Simulation summary

Within DFT (r2SCAN), Sc₂WAl₃ (P4₃32, no. 212) is found to have a modulus of elasticity in shear of 45 GPa and a Young's modulus E of 119 GPa.